DFT results

At the PBE level, a (010)-oriented slab of iron monoboride (about 7 Å thick, with manganese in place of the outermost iron) shows a density of states within about 0.2 eV of the Fermi level of 0.656 states/eV per atom, a spin polarisation near the Fermi level of -47.02 % and a largest spin moment on one atom of 2.428 μB.
At the r²SCAN level, the (110) surface of LiCrRu₂ (Fm-3m) (d_slab = 10.3 Å) (remark: doubtful) shows a density of states within about 0.2 eV of the Fermi level of 0.886 states/eV per atom.